First-principles data

At the r2SCAN level, Cl1 Mo1 N1 (space group P21/m) shows a magnetization M of 0.00 μB per atom.

According to r2SCAN+U, Cr3 Cs4 Fe2 Li3 O16 (space group P3) has a G-modulus of 13 GPa and a Young's modulus (Y) of 34 GPa.

According to r2SCAN, Ca1 La5 (space group C2/m) has a ρ_calc of 5.19 g/cm^3, a cohesive energy per atom of 3.62 eV atom⁻¹ and a N(EF) of 0.96 per eV per atom.

As measured, N4 Si3 (P63/m) has a Young's modulus of 310 GPa (ceramic, hot-pressed, N4 Si3 > 95%). As measured, N4 Si3 (phase not stated) has a shear modulus of 123 GPa. At the r2SCAN level, N4 Si3 (space group P3) shows a G-modulus of 142 GPa and a Young's modulus (Y) of 357 GPa.

According to HSE06, Hf2 In1 K1 N4 (space group R-3m) has a calculated band-gap energy of 3.32 eV.

According to MPB, on r2SCAN with the gap of HSE06, Ba1 La1 N3 Nb2 O3 (space group P1) (gap: HSE06, wavelength: 2000, height: 400) has a min. pitch of two adjacent waveguides operating at 2000 nm of 1797 nm.

At the optB86b-vdW level, As1 Cs1 Sr2 (space group R-3m) shows an average volume per atom of 54.3 Å^3/atom.

At the r2SCAN level, B4 K6 Nb3 O24 Ta3 (space group Pm) shows a magnetization M of 0.00 μB per atom.

At the r2SCAN level, Rh1 Ru3 Si4 (space group Im-3m) shows a magnetization M of 0.00 μB per atom.

At the G₀W₀@r2SCAN level, Hg3 O12 Sr1 Ti4 (space group C2/m) shows a calculated direct–fundamental quasiparticle gap difference (G₀W₀, electron–hole interaction neglected) of 0.22 eV.

According to r2SCAN, the (010) surface of Li1 Mg1 N4 Sc1 W1 (space group Pc) has a surface formation energy of 0.84 J m⁻².

At the r2SCAN+rVV10 level, the (100) surface of Al3 La3 Li1 Se14 Y3 (space group P1) shows a surface formation energy of 0.64 J m⁻².

At the PBEsol level, Cu2 H2 Li1 Pt5 Zn2 (space group P4/mmm) shows a magnetization M of 0.00 μB per atom.

At the r2SCAN level, Al1 F6 Li1 Mg1 (space group P312) shows a ρ_calc of 3.26 g/cm^3, a ΔE vs. competing phases of 10 meV atom⁻¹ and a cohesive energy per atom of 5.06 eV atom⁻¹.

At the r2SCAN+U, of the electrons alone, at long wavelengths level, O7 Ti1 V2 (space group R-3) shows a refractive index of 2.200 and a birefringence δ of 0.001.

According to r2SCAN, Ag1 O2 Sc1 (space group Pna21) has a ρ_calc of 5.00 g/cm^3, a ΔE vs. competing phases of 243 meV atom⁻¹ and a cohesive energy per atom of 5.39 eV atom⁻¹.